GaAlO₃ [R3c, rhombohedral], (11-20) surface, 7.3 Å slab by PBEsol+D3(BJ) => electron affinity 4.81 eV